DFT results

Formula & Symmetry & System & Functional & Result \\
\hline
FeCo$_5$Ga$_4$ & P4/mmm & (110) surface plane & r²SCAN & O adsorption energy (r2SCAN) -0.37 eV; N adsorption energy (r2SCAN) -0.42 eV; difference in adsorption energies (N minus O) at the r²SCAN level -0.047 eV \\
Ti2Nb3Mo4 & I4/mmm & (001) surface, slab: large & r²SCAN & O adsorption energy (r2SCAN) -2.229 eV \\
Fe$_2$Co$_5$ & C2/m & (401) surface plane, slab: large & r²SCAN & O adsorption energy (r2SCAN) -0.789 eV \\
UCo$_2$Ge$_2$ & I4/mmm & (103) surface plane, slab: large & r²SCAN & O adsorption energy (r2SCAN) -1.06 eV \\
Fe$_9$Co$_7$ & Pm-3m & (110) surface plane & r²SCAN & O adsorption energy (r2SCAN) -1.08 eV \\
In$_2$Ir$_2$O$_7$ & Fd-3m & (111) surface plane, slab: large & r²SCAN & O adsorption energy (r2SCAN) 1.134 eV \\
SrCu$_3$Ru$_4$O$_{12}$ & Im-3 & (100) surface plane & r²SCAN & O adsorption energy (r2SCAN) 1.163 eV; energy of adsorption of OOH (r²SCAN meta-GGA) 2.80 eV; r2SCAN adsorption energy of O relative to that of OOH -1.64 eV \\
Mn$_5$Fe$_2$ & C2/c & (010) surface plane & r²SCAN & O adsorption energy (r2SCAN) -1.50 eV; C adsorption energy (r2SCAN) 1.57 eV; difference in adsorption energies (C minus O) at the r²SCAN level 3.07 eV \\
Y$_5$SiSe$_5$ & C2/m & (010) surface plane & r²SCAN & O adsorption energy (r2SCAN) -1.399 eV \\
WAl & P4/nmm & (001) surface plane & r²SCAN & O adsorption energy (r2SCAN) -1.28 eV; C adsorption energy (r2SCAN) 2.96 eV; difference in adsorption energies (C minus O) at the r²SCAN level 4.24 eV \\
Sm$_2$Co$_{15}$Ga$_2$ & R-3m & (11-20) surface plane, slab: large & r²SCAN & O adsorption energy (r2SCAN) -2.449 eV \\
Chevrel-phase Mo$_3$Se$_4$ & - & (10-11) surface plane & r²SCAN & O adsorption energy (r2SCAN) 0.43 eV; C adsorption energy (r2SCAN) 3.21 eV; difference in adsorption energies (C minus O) at the r²SCAN level 2.776 eV \\
TaPd7 & I4/mmm & (114) surface, slab: large & r²SCAN & O adsorption energy (r2SCAN) -0.89 eV; energy of adsorption of CO (r²SCAN meta-GGA) -1.94 eV; r2SCAN adsorption energy of O relative to that of CO 1.053 eV \\
InIrO$_4$ & P2/c & (110) surface plane, slab: large & r²SCAN & O adsorption energy (r2SCAN) 2.383 eV; energy of adsorption of OOH (r²SCAN meta-GGA) 3.50 eV; r2SCAN adsorption energy of O relative to that of OOH -1.11 eV \\
Ti$_2$AlGe$_3$ & Amm2 & (113) surface plane, slab: large & r²SCAN & O adsorption energy (r2SCAN) -1.756 eV \\
L10 iron platinum & - & (101) surface plane, slab: large & r²SCAN & O adsorption energy (r2SCAN) -0.213 eV \\
YPd & Cmcm & (010) surface plane & r²SCAN & O adsorption energy (r2SCAN) -2.10 eV; energy of adsorption of CO (r²SCAN meta-GGA) -1.54 eV; r2SCAN adsorption energy of O relative to that of CO -0.559 eV \\
rock-salt scandium antimonide & - & (100) surface plane, slab: large & r²SCAN & O adsorption energy (r2SCAN) -0.22 eV \\
Cr23C6-type Fe$_{23}$B$_6$ & - & (111) surface plane & r²SCAN & O adsorption energy (r2SCAN) -1.19 eV; N adsorption energy (r2SCAN) -1.25 eV; difference in adsorption energies (N minus O) at the r²SCAN level -0.058 eV \\
Mn$_3$Fe & Immm & (112) surface plane, slab: large & r²SCAN & O adsorption energy (r2SCAN) -1.404 eV \\
ZrMoN & P4/nmm & (001) surface & r²SCAN & O adsorption energy (r2SCAN) 0.38 eV; N adsorption energy (r2SCAN) 1.25 eV; difference in adsorption energies (N minus O) at the r²SCAN level 0.863 eV \\
ScTaC$_2$ & R-3m & (10-14) surface plane, slab: large & r²SCAN & O adsorption energy (r2SCAN) -0.416 eV \\
ScFe$_3$Si$_2$ & P6/mmm & (20-21) surface plane & r²SCAN & O adsorption energy (r2SCAN) -2.067 eV \\
MAX-phase Mn$_2$GaC & - & (10-10) surface plane & r²SCAN & O adsorption energy (r2SCAN) -0.56 eV; N adsorption energy (r2SCAN) 0.33 eV; difference in adsorption energies (N minus O) at the r²SCAN level 0.893 eV \\